| formula | system | theory | remark | result |
|---|---|---|---|---|
| F on N's site with added H near the interface of SiO2 on the polar faces of GaN | interface 1 (SiO₂ on Ga-polar GaN(0001)), 3.2 Å into the GaN | DFT-HSE06 | one site in one model; a metastable level; its depth differs with its charge; this method missed its lab check | thermodynamic charge transition level ε(+2/+1) referenced to the GaN valence band maximum 0.20 eV |
| gas-phase intermediate of the ligand exchange WCl₆ + Al(N(CH₃)₂)3 → W(N(CH₃)₂)Cl₅ + Al(N(CH₃)₂)2Cl | in the singlet state, with the new bonds and those yet to be cleaved | r2SCAN-D4//ωB97X-D3(BJ) | not checked against measurements | relative enthalpy at 298 K (vs. separated reactants) -33.8 kJ mol⁻¹ |
| amorphous phase of In-Ga-Zn-O with 10:1:1 cation stoichiometry | O atom (bonded to 3 In and 1 Ga at 1.86 to 2.61 Å), no defects, quench #5 | LAK on r2SCAN geometries | such values missed their lab check; a learned potential made the glass | ¹⁷O C_Q 2.44 MHz |
| (110) surface of diamond covered with hydrogen except at the reaction site | reaction NH3(g) → NH2* + H* (dissociative adsorption) at two bonded surface atoms (bare C and bare C), slab model with a 1.07 nm² lateral cell | rev-vdW-DF2//r2SCAN+rVV10 | not checked against measurements | adsorption energy before reaction (negative if bound) -0.23 eV; reaction energy relative to the separated reactants -1.87 eV |
| tetragonal SrTiO₃(001), SrO-ended, hydroxylated and restructured, bearing OH bridged between two Sr as well as lattice OH, with 1.7 HF nm⁻² adsorbed | removal of one surface atom as H2O(g), periodic surface cell, 1.21 nm² in area | HSE06//r2SCAN+rVV10 | not checked against measurements; an upper bound | removal energy of the most easily removed site found, with surface species providing any ligands 0.97 eV |
| bare (111)-oriented iridium surface | ordered monolayer of the carboxylic acid C7HF5O2 (R-COOH → RCOO* + ½ H2, R = pentafluorophenyl) | BEEF-vdW on rev-vdW-DF2 geometries | this kind of calculation missed its lab check | surface density that minimises the energy per adsorbed molecule (2.62, 3.14 and 3.93 compared) 3.93 molecules/nm² |
| polar orthorhombic (Pca21) HfO2 with Al on 6.25% of the cation sites and Nb on 6.25% of the cation sites | clamped to the polar phase's (001) plane at 0% biaxial strain, in its own lowest orientation, one quasi-random Hf28Al2Nb2O64 cell | DFT-PBEsol | not checked against measurements | shortest lattice parameter of the pseudocubic cell 4.980 Å; intermediate axis length of the pseudocubic unit cell 5.020 Å; longest pseudocubic lattice parameter 5.230 Å |
| monoclinic Ga₂O₃ | nearest-neighbor In_Ga–v_Ga pair, charge -1, spin 1, on the Ga site with 4 O at a mean 1.84 Å and the Ga site with 6 O at a mean 2.00 Å, about Cs symmetry, nucleus: In with 6 O at 2.08 to 2.23 Å, part of the defect, 3.51 Å from the atom with the most spin | DFT-HSE06 | the isotropic part lacks core polarization | ¹¹⁵In hyperfine A-tensor eigenvalue with the smallest absolute value 0.12 MHz; intermediate-magnitude principal value of the ¹¹⁵In hyperfine tensor -0.33 MHz; ¹¹⁵In hyperfine A-tensor eigenvalue with the largest absolute value -0.42 MHz |
| HfO2 | recoiling O atom, monoclinic baddeleyite structure, axes a < b < c, β = 99°, bonded to 3 Hf, 192-atom cell at 0 K, kicked along [0.56 1 0.7], 55° from pointing at a bonded neighbour, on a line that passes 0.8 Å from the O atom 2.7 Å ahead, one trajectory after a recoil of 35.7 eV | DFT-r2SCAN | not checked against measurements | stored energy of the relaxed damage 4.93 eV |
| hexagonal GaN | nearest-neighbor As_N–Fe_Ga pair, charge 0, spin 5/2, about C3v symmetry, nucleus: Ga with 4 N at 1.93 to 1.97 Å, 2.89 Å from the atom with the most spin, mean of 3 alike | PBEsol on HSE06 geometries | the isotropic part lacks core polarization | A_iso(⁶⁹Ga) 7.91 MHz; ⁶⁹Ga anisotropic hyperfine parameter b (A∥ = a + 2b) 0.95 MHz |
| (001)-oriented anatase TiO₂ after surface hydroxylation (4.7 × 10¹⁴ terminal OH groups/cm²) | Si atom (bonded to 2 H and 2 Cl, and to O of the surface) of intact adsorbed SiH2Cl2, θ = 0.78 nm⁻² | HSE06 ΔSCF on r2SCAN+rVV10 geometries | its lab check passed, but had no case like this; the real surface's full reconstruction is left out; partly dissociated, with a bond stretched by over 18% | Si 2p3/2 core-level binding energy (CLBE, from the surface's pre-adsorption vacuum level, aligned to one measured peak) 107.81 eV |
| the aqueous conversion of [Co(C2H3O2)3(H2O)3]⁻ (octahedral, quartet, ligand bound by 3 carboxyl O) to [Co(C2H3O2)3(H2O)]⁻ (octahedral, quartet, ligand bound by 5 carboxyl O) | balanced by liquid water; ligand, in any protonation state: acetate | ωB97M-V/SMD//B3LYP-D4 with no outer waters | not checked against measurements | standard Gibbs free energy change at 25 °C -13.4 kJ mol⁻¹ |
| amorphous phase of In-Ga-Zn-O with 4:1:1 cation stoichiometry | O atom (bonded to 3 In; 3.80 Å from the defect) at an O vacancy (charge 0; the missing O was bonded to 4 In; nearest metals In at 1.8 Å, In at 2.0 Å, In at 2.4 Å, In at 2.7 Å and In at 3.6 Å) | HSE06 on r2SCAN geometries | such values missed their lab check; a learned potential made the glass; it may ionize in a larger cell | ¹⁷O C_Q 6.07 MHz |
| reaction Ru(C6H6)(chd)* → Ru(chd)* + C6H6* on Ru(10-15) precovered with 5.9 O per nm² | 1.69 nm² cell, chd: 1,3-cyclohexadiene | harmonic transition-state theory on r2SCAN+rVV10//rev-vdW-DF2 | the same calculation in rev-vdW-DF2 missed its lab check on clean surfaces' barriers; the layer rearranges into a higher form than its reference, and a lower one may exist; an adsorbate's ring lies on the surface, and has nearly left its metal; the search may have missed a lower arrangement of the layer; may be too fast, as any rise to the separated fragments isn't counted | log10 of the rate constant of the forward reaction in s⁻¹ at 200 °C 9.4; log10 of the rate constant of the forward reaction in s⁻¹ at 300 °C 10.0; log10 of the rate constant of the forward reaction in s⁻¹ at 400 °C 10.5 |
| unsupported 10-cation-layer slab model of the rutile (P42/mnm) GeO₂ (001) surface | 2 by 2 cell, each surface having taken up 8 H₂O for every 78 Å² | one-shot HSE06 on r2SCAN+rVV10 orbitals and geometries | this method missed its lab check; sensitive to the arrangement of H; the k-mesh can miss a band edge | E_vac − E_VBM(bulk) averaged over both surfaces 7.17 eV |
| acid hydrolysis of the Si–Si bond in the silicon cluster model SiH(SiH₃)F-SiH₃ by H₃O⁺ in aqueous solution | extra explicit waters: 3, etchant: 1 M, mechanism: direct (no adduct), path: alternative to the lowest found | DLPNO-CCSD(T)/CBS//B3LYP-D4 plus ωB97M-V/SMD solvation | this method missed its lab check; probably too high, as the hydronium must stay beside the bond | Δ‡G at 25 °C (greatest increase from the reactants or any preceding local minimum) 177.9 kJ mol⁻¹ |
| the reaction SiHCl3* → SiHCl2* + Cl* on Ni/Si-terminated NiSi(111) precovered with 1.9 acac per nm² | 1.54 nm² cell, acac: acetylacetonate | RPBE//rev-vdW-DF2 | the path may rise further; only an estimate, as no saddle converged; the reactant is unbound in this method, so this means little | intrinsic activation energy of the surface step, from the adsorbed reactant 0.92 eV |
| hexagonal 2H-MoTe₂ (P63/mmc) with Mo sites 4.17% occupied by Zr (5.4×10²⁰ dopants/cm³) | bulk layered material, dopants in the neutral charge state, periodically repeated, pristine-host r2SCAN+rVV10 cell, C2v (mm2) point symmetry at the dopant site, without SOC | r2SCAN on r2SCAN+rVV10 geometries | not checked against measurements; another form is close in energy, and other methods may prefer it; its carriers are neither clearly free nor bound; the valence band edge is ill-defined | ΔE on doping, lowest split VBM level (minority spin) -0.320 eV; spectral weight of the lowest-energy component of the split valence band maximum in the minority-spin channel 15 %; doping-induced shift of the second-lowest level of the split valence band edge (minority spin) 0.019 eV; minority-spin spectral weight of the second-lowest level of the split valence band edge 25 %; doping-induced energy shift of the third-lowest VBM-derived level, minority spin 0.226 eV; minority-spin spectral-weight fraction of the third-lowest VBM-derived level 52 % |
| amorphous phase of In-Ga-Zn-O with 1:3:6 cation stoichiometry | O atom (bonded to 1 Ga and 3 Zn at 1.94 to 2.10 Å), no defects, quench #6 | LAK on r2SCAN geometries | such values missed their lab check; a learned potential made the glass | ¹⁷O C_Q 5.41 MHz |
| H_i near the a-HfO₂/1L-WS₂ interface | depth 0.4 Å in 1L-WS₂ (from interface 1), 1 O neighbours at q = +1, 1 Hf neighbours at q = -1 | HISS | one site in one model; a metastable level in HSE06; its depth differs with its charge; the same calculation in HSE06 missed its lab check | E(0/-1) − Ev, 1L-WS₂ 0.62 eV |
| zinc-blende GaP | point defect Ga_P, total magnetization (μB): 2 for q = 0, 1 for q = -1 | DFT-r2SCAN | the spin is unsure; such values missed their lab check | E(q = 0, Req of q = -1) − E(q = 0, Req of q = 0) 0.20 eV; Huang–Rhys factor in charge state 0, starting from the geometry of charge state -1 10; ħω_eff, charge state q = 0, along the 0/-1 configuration coordinate 19 meV; E(q = -1, Req of q = 0) − E(q = -1, Req of q = -1) 0.24 eV; Huang–Rhys factor in charge state -1, starting from the geometry of charge state 0 11; ħω_eff, charge state q = -1, along the 0/-1 configuration coordinate 21 meV |
| the reaction HBr* → Br* + H* on Al-terminated D023-ZrAl3(110) | - | RPBE//rev-vdW-DF2 | - | intrinsic activation energy of the surface step, from the adsorbed reactant 0.09 eV; transition-state level on the energy profile, with the gas-phase reactant as zero 0.09 eV |
| Ni(acac)2* + O* → Ni(acac)* + CH₃C(O)₂CHC(CH₃)O* on Ni(111) | acac: acetylacetonate | harmonic transition-state theory on r2SCAN+rVV10//rev-vdW-DF2 | the same calculation in rev-vdW-DF2 missed its lab check on barriers; its magnetic state may differ from rev-vdW-DF2's | log10 of the forward rate constant in s⁻¹ at 200 °C, per site at unit coverages -0.8; log10 of the forward rate constant in s⁻¹ at 300 °C, per site at unit coverages 1.9; log10 of the forward rate constant in s⁻¹ at 400 °C, per site at unit coverages 3.7 |
| hydroxylated α-Al₂O₃(0001) with 15.3 bridging OH/nm² | reaction O-H* + O-Co(C5H5)* → (O)2Co* + CpH (later ligand exchange; following O-H* + CoCp2 → O-Co(C5H5)* + CpH; the grafted Co is bonded to one O and two OH of the surface), slab model with a 1.37 nm² lateral cell | r2SCAN+rVV10 | this method missed its lab check on barriers; a spin crossing wasn't calculated; the path ends above the lowest product, and the step's own rise may be far lower; the reference surface isn't in its lowest form; the surface rearranged as it relaxed | maximum uphill energy along the full pathway through desorption, from any state to any later one 2.60 eV |
| TS geometry for migration of atomic fluorine into Mo(111) | most weakly bound F adatom at a coverage of 5.8 atoms/nm² (3 per cell), the rest remaining adsorbed, between its most stable surface site and its most stable subsurface site within 2.15 Å of the surface | rev-vdW-DF2 | - | vibrational wavenumber of F in the frozen host (lower of two modes normal to the path) 239 1/cm; higher of the two F vibrational frequencies perpendicular to the path (host atoms fixed) 481 1/cm |
| a-Ga-Zn-O (cation ratio Ga:Zn = 5:1) | Ga atom (bonded to 4 O; 3.02 Å from the defect) at an O vacancy with one H 2.2 Å away (charge -1; as H on metal; the missing O was bonded to 2 Ga and 1 Zn; the metals nearest to the vacant site are Ga at 1.4 Å, Ga at 1.6 Å, Zn at 2.4 Å, Ga at 2.7 Å and Zn at 3.1 Å) | HSE06 on r2SCAN geometries | such values missed their lab check; a learned potential made the glass; metals trap two of the electrons | ⁷¹Ga quadrupolar coupling constant C_Q -6.7 MHz |
| reaction (MeCp)* → cyclo[C(CH2)CHCHCHCH]* + H* on Si-terminated ZrSi2(021) (axes c < a < b) | - | harmonic transition-state theory on RPBE//rev-vdW-DF2 | - | log10 of the rate constant of the forward reaction in s⁻¹ at 200 °C -0.3; log10 of the rate constant of the forward reaction in s⁻¹ at 300 °C 1.9; log10 of the rate constant of the forward reaction in s⁻¹ at 400 °C 3.4; log10 of the site-normalized backward rate constant in s⁻¹ at unit coverages, 300 °C -1.1 |
| the aqueous cleavage of the Si-N bond of Si(NH2)3-NH2 (a cluster model of silicon nitride) by F⁻ | 1 further explicit water, etchant at 1 mol/L, associative path | DLPNO-CCSD(T)/CBS//B3LYP-D4 plus ωB97M-V/SMD solvation | this method missed its lab check; with so few waters the separated reactants lie too high, so the etchant seems too reactive | ΔG of the reactant complex vs. separated reactants (25 °C) 19.3 kJ mol⁻¹; Gibbs free energy of the first transition state (Si-F bond formation) relative to the separated reactants at 25 °C 46.8 kJ mol⁻¹; ΔG(INT1, adduct) at 25 °C relative to separated reactants 23.1 kJ mol⁻¹; Gibbs free energy of the second transition state (H transfer) relative to the separated reactants at 25 °C 28.0 kJ mol⁻¹; free energy of intermediate 2 (an adduct) with respect to the isolated reactants at 25 °C 24.3 kJ mol⁻¹; free energy of the third transition state (Si-N bond breaking) with respect to the isolated reactants at 25 °C 54.7 kJ mol⁻¹ |
| CH adsorbed on the Al/Cu-terminated (101) surface of θ-CuAl₂ | - | rev-vdW-DF2 | - | net charge of the adsorbed species by Bader analysis -1.97 e; ΔΦ_ads at an area of 1.41 nm² per adsorbate -0.07 eV; highest unscaled harmonic adsorbate frequency ω_max 2896 1/cm |
| single Bi_ad on bare, dimerized Ge(100) (buckled, p(2×2)) | before reaction with the surface | DFT-PBEsol | the same calculation in r2SCAN+rVV10 missed its lab check; may include a change of the surface itself | energy released on adsorbing a free atom from vacuum (positive if exothermic) 2.62 eV |
| α-cristobalite SiO₂(101) surface with 4.9 single silanol groups per nm² | loss peak (mostly the O-H stretch of weakly hydrogen-bonded OH bonded to Si; the higher in wavenumber of 2 such) in the infrared difference spectrum (after less before, reacting groups only, field normal to the surface, 20 cm-1 line width) of the step O-H* + Hf(MeCp)2Me(OMe) → O-Hf(MeCp)Me(OMe)* + MeCpH, computational cell 1.6 nm² in area | r2SCAN+rVV10 | such values missed their lab check in r2SCAN+rVV10; the product may have lower forms | harmonic vibrational frequency 3773 1/cm |
| ZnSe:N (F-43m, N_N = 3.4×10²⁰ cm⁻³, 1.56% of Se sites) | periodically repeated neutral dopants, lattice constants fixed at the undoped r2SCAN values, no SOC | LAK on r2SCAN geometries | not checked against measurements | root-mean-square matrix element for hole scattering by dopants, multiplied by the cell volume, at wavevector transfer 0.48 Å⁻¹ and 0.13 eV from the band edge 17 eV Å³ |